Compound & Case & Functional & Remark & Result \\
\hline
amorphous In-Ga-Zn oxide (In:Ga:Zn = 5:1:6) & O atom (neighbours Zn at 1.96 Å (which has 5 O), Zn at 2.05 Å (4 O), In at 2.16 Å (6 O), In at 2.24 Å (5 O)), defect-free, quenched sample 1, 1 eV broadening, energy scale calibrated to ZnO's measured peak & r2SCAN with half a core hole & not checked against measurements; a learned potential made the glass & X-ray absorption cross-section σ at O K-edge peak 1 of 3 1.03 Mb; absolute height of the 2nd of 3 peaks in the oxygen K-edge absorption spectrum 1.08 Mb; O K-edge XANES intensity at the top of peak 3 of 3 (as a cross section) 0.47 Mb \\
gaseous HfOCl & name: chlorooxohafnium & binary-encounter-Bethe (BEB) theory on Hartree-Fock orbitals with an ωB97M-V threshold & not checked against measurements; Hartree-Fock's electronic state may differ from DFT's & total cross section for ionization by electron impact at 50 eV 8.46 Å²; total cross section for ionization by electron impact at 70 eV 8.87 Å²; total cross section for ionization by electron impact at 100 eV 8.61 Å²; total cross section for ionization by electron impact at 200 eV 6.86 Å²; total cross section for ionization by electron impact at 500 eV 4.06 Å²; total cross section for ionization by electron impact at 1000 eV 2.47 Å² \\
aqueous-phase [Pd(NH3)(OH)(H2O)2]+ & singlet, square-planar structure & ωB97M-V/SMD//B3LYP-D4 with 12 explicit outer waters & - & total IAO charge on the outer water molecules 0.19 e \\
gas-phase dissociative electron attachment e⁻ + Pt(CO)2(CNMe) → Pt(CO)2⁻ + CNMe & CNMe: methyl isocyanide & ωB97M-V//ωB97X-D3(BJ) & not checked against measurements & thermochemical threshold at 0 K 0.31 eV \\
the 180° domain wall on (21-30) in wurtzite MgS & an IDB* with a kink every 2½ cells, whose step moves those kinks, at -3% biaxial strain across the polar axis & r2SCAN+rVV10 & not checked against measurements; small changes of the gap are unreliable & calculated band-gap energy (of a single domain, on the supercell's k-mesh) 4.21 eV; calculated band-gap energy (with the walls, on the supercell's k-mesh) 4.26 eV; VBM shift relative to a single domain -0.02 eV; CBO relative to a single domain 0.03 eV \\
amorphous HfO2 with 6.7 OH/nm² & reaction O-H* + MoO2Cl2 → O-MoO2Cl* + HCl at a full inhibitor layer of aniline (bound by aniline + OH* → C6H6N* + H2O; 4.2 per nm²), 1.19 nm² supercell, gas pressure 10 Pa & transition-state theory on optB88-vdW//r2SCAN+rVV10 & not checked against measurements; an unconfirmed saddle; one patch of a glass that a learned potential made; with estimated vibrations & log10 of the net rate per site in s⁻¹ at 250 °C, ignoring competing reactions -2.4; log10 of the net rate per site in s⁻¹ at 400 °C, ignoring competing reactions -2.3; log10 of the net rate per site in s⁻¹ at 550 °C, ignoring competing reactions -2.2 \\
a-InGaZnO4 (cooling rate 3 K/ps) & Zn atom (neighbours O at 1.99, 1.99 and 2.02 Å; H at 1.73 Å; nearest metal Ga at 3.08 Å; 1.73 Å from the defect) at interstitial H (charge -1; as H on metal; nearest metals Zn at 1.7 Å, Ga at 1.8 Å, Ga at 3.0 Å, Zn at 3.3 Å and Ga at 3.3 Å) & LAK on r2SCAN geometries & such values missed their lab check; a learned potential made the glass; usually not the lowest form at this charge; includes a lasting rearrangement of the glass & ⁶⁷Zn NMR quadrupolar coupling parameter C_Q -6.2 MHz; quadrupolar asymmetry 0.66 \\
neutral Cl-loss channel leading to rearranged BCl(NSi2H6)⁻ in gas-phase DEA to BCl2(NSi2H6) & - & CCSD(T)//ωB97X-D3(BJ) & not checked against measurements & thermochemical threshold at 0 K 2.45 eV \\
the gas-phase ion-pair formation e⁻ + ZnEt(NEt2) → ZnEt⁻ + NEt2⁺ (rearranged) + e⁻ & - & ωB97M-V//ωB97X-D3(BJ) & not checked against measurements & thermochemical threshold at 0 K 7.32 eV \\
an O vacancy holding one H in amorphous In-Ga-Zn oxide (In:Ga:Zn = 2:1:3) & charge +1, with H bonded to In at 1.95 Å, In at 1.98 Å, and 2.59 Å from the nearest O & r2SCAN & a learned potential made the glass; this method's wavenumbers just missed their lab check & highest harmonic vibrational frequency of H 1400 1/cm; q_Bader(H) -0.49 e \\
tetragonal (P42/nmc) phase of ZrO2 doped with Ca on 3.12% of cation sites, with 1.56% of the O sites vacant for charge compensation & on a (111) polar-phase template at 0% epitaxial strain, in its own energetically favored orientation, one Zr31CaO63 quasirandom configuration & r2SCAN+rVV10 & not checked against measurements & mean optical dielectric constant 5.04 \\
the gas-phase ion-pair formation e⁻ + CH2CHO → C2H3⁺ + O⁻ + e⁻ & parent molecule: vinoxy radical & r2SCAN-D4//ωB97X-D3(BJ) & not checked against measurements & thermochemical threshold at 0 K 12.81 eV \\
isolated system of one neutral iodine atom and one neutral bismuth atom & classical trajectories on the repulsive branch of the lowest potential curve found, at the stated c.m. energy & scalar-relativistic Hartree-Fock & not checked against measurements & σ_MT(E = 100 eV) 6.53 Å²; σ_MT(E = 300 eV) 4.18 Å²; σ_MT(E = 1000 eV) 2.42 Å²; σ_MT(E = 3000 eV) 1.34 Å² \\
clean Si(001)-2×1, strained by +1.5% in its plane & reaction Ge (second layer) + Si (top layer) → Ge (top layer) + Si (second layer) (direct exchange between the top two layers; the two bonded atoms swap places directly, with no adatom or vacancy to help), 2.44 nm² cell & rev-vdW-DF2//r2SCAN+rVV10 & not checked against measurements; a bare dimer is flat rather than buckled in some state; on this stretched face a flat dimer may be lower & reaction energy (ΔE_rxn) -0.35 eV \\
the aqueous cleavage of the Si-Si bond of Si(SiH3)F2-SiH3 (a cluster model of silicon) by OH⁻ & 3 further explicit waters, etchant at 1 mol/L, associative path & DLPNO-CCSD(T)/CBS//B3LYP-D4 plus ωB97M-V/SMD solvation & this method missed its lab check & free energy of the pre-reaction complex with respect to the isolated reactants at 25 °C 38.1 kJ mol⁻¹; Gibbs free energy of the first transition state (Si-O bond formation and 2 H transfers) relative to the separated reactants at 25 °C 40.5 kJ mol⁻¹; Gibbs energy change from the separated reactants to the first intermediate (adduct) at 25 °C -47.8 kJ mol⁻¹; ΔG(TS2, Si–Si cleavage) vs. separated reactants at 25 °C -3.3 kJ mol⁻¹; Gibbs free energy of the second intermediate (bond cleaved, new group on the central atom) relative to the separated reactants at 25 °C -15.9 kJ mol⁻¹; TS3 Gibbs energy vs. free reactants (2 H transfers, 25 °C) -4.8 kJ mol⁻¹ \\
hexagonal GaN & B_{Ga}, defect charge of 0 & r2SCAN & such values missed their lab check & initial-state N 1s core-level shift (CLS) in binding energy vs. pristine bulk, mean over 4 atoms 1.7 Å from the defect centre 0.21 eV; initial-state chemical shift of the nitrogen 1s binding energy for one atom 3.3 Å from the centre of the defect, referenced to the perfect lattice -0.15 eV \\